Simulation summary

- Ba2NiFe10Sn2O22 (space group P-3m1): r²SCAN+U rms vibrational amplitude of barium along a single axis at T = 298 K 0.089 Å, rms vibrational amplitude of nickel along a single axis at T = 298 K 0.065 Å, rms vibrational amplitude of iron along a single axis at T = 298 K 0.066 Å, rms vibrational amplitude of tin along a single axis at T = 298 K 0.058 Å, rms vibrational amplitude of oxygen along a single axis at T = 298 K 0.078 Å
- Ba2ZnB6O12 (space group P-1): r2SCAN meta-GGA rms vibrational amplitude of barium along a single axis at T = 298 K 0.103 Å, rms vibrational amplitude of zinc along a single axis at T = 298 K 0.105 Å, rms vibrational amplitude of boron along a single axis at T = 298 K 0.102 Å, rms vibrational amplitude of oxygen along a single axis at T = 298 K 0.118 Å
- stannite-type Cu2HgSnSe4: r2SCAN meta-GGA rms vibrational amplitude of copper along a single axis at T = 298 K 0.143 Å, rms vibrational amplitude of mercury along a single axis at T = 298 K 0.155 Å, rms vibrational amplitude of tin along a single axis at T = 298 K 0.105 Å, rms vibrational amplitude of selenium along a single axis at T = 298 K 0.112 Å
- alpha-MoSi2 (space group I4/mmm): r2SCAN meta-GGA rms vibrational amplitude of molybdenum along a single axis at T = 298 K 0.044 Å, rms vibrational amplitude of silicon along a single axis at T = 298 K 0.060 Å
- 2H-NbS2: r²SCAN+rVV10 rms vibrational amplitude of niobium along a single axis at T = 298 K 0.078 Å, rms vibrational amplitude of sulfur along a single axis at T = 298 K 0.085 Å
- RbNdTe2 (space group R-3m): r²SCAN+rVV10 rms vibrational amplitude of rubidium along a single axis at T = 298 K 0.141 Å, rms vibrational amplitude of neodymium along a single axis at T = 298 K 0.109 Å, rms vibrational amplitude of tellurium along a single axis at T = 298 K 0.111 Å
- Ta7Co6 mu phase: r2SCAN meta-GGA rms vibrational amplitude of tantalum along a single axis at T = 298 K 0.062 Å, rms vibrational amplitude of cobalt along a single axis at T = 298 K 0.065 Å
- Rh2(SO4)3 (space group R-3): r2SCAN meta-GGA rms vibrational amplitude of rhodium along a single axis at T = 298 K 0.065 Å, rms vibrational amplitude of sulfur along a single axis at T = 298 K 0.070 Å, rms vibrational amplitude of oxygen along a single axis at T = 298 K 0.104 Å
- HfSi2O6 (space group C2/c): r2SCAN meta-GGA rms vibrational amplitude of hafnium along a single axis at T = 298 K 0.063 Å, rms vibrational amplitude of silicon along a single axis at T = 298 K 0.068 Å, rms vibrational amplitude of oxygen along a single axis at T = 298 K 0.088 Å
- LaAlO3 (space group Cmcm): r2SCAN meta-GGA rms vibrational amplitude of lanthanum along a single axis at T = 298 K 0.070 Å, rms vibrational amplitude of aluminum along a single axis at T = 298 K 0.068 Å, rms vibrational amplitude of oxygen along a single axis at T = 298 K 0.086 Å
- zinc-blende HgTe: r²SCAN+rVV10 rms vibrational amplitude of mercury along a single axis at T = 298 K 0.215 Å, rms vibrational amplitude of tellurium along a single axis at T = 298 K 0.159 Å
- BaHBr (space group P4/nmm): r²SCAN+rVV10 rms vibrational amplitude of barium along a single axis at T = 298 K 0.106 Å, rms vibrational amplitude of hydrogen along a single axis at T = 298 K 0.168 Å, rms vibrational amplitude of bromine along a single axis at T = 298 K 0.123 Å